DFT results

monoclinic Br4RbSTa in C2, neutral V_{Br} center (3-fold site), relative to the pure elements, supercell of 28 atoms | rVV10 | defect formation energy 2.91 eV
Sn2Ge5Si in Pmm2, neutral Si-on-Ge antisite (site 3 of 5), 32-atom cell | r2SCAN meta-GGA | mean outward shift of the defect site's first shell of neighbours -0.042 Å | largest shift of a host atom 0.043 Å
tetragonal Nb2Ni(100) slab in I4/mcm, 9.2 Å slab | r2SCAN meta-GGA | density of states within about 0.2 eV of the Fermi level 1.141 states/eV per atom
As2Li3Y, (10-10) film, roughly 11 angstroms thick, using the ordered phase's crystallographic axes, outermost lithium atoms replaced by indium | optB86b-vdW | density of states within about 0.2 eV of the Fermi level 0.278 states/eV per atom
orthorhombic magnesium diazide in Fddd | DFT-LDA (remark: doubtful: it includes the strain energy of another functional's geometry) | energy of formation -0.18 eV per atom
orthorhombic FeIr8MnTa6 in Immm | DFT (PBEsol) | calculated band gap 0.00 eV
monoclinic As2GaIn6Sb5 in Cm, neutral V_{As} center (next to 3 Ga and 1 In), 42-atom supercell | SOGGA | calculated gap between filled and empty levels 0.000 eV
trigonal AuPt2(0001) slab in P-3m1, 7.0 Å slab | rVV10+SOC | surface energy 1.67 J/m²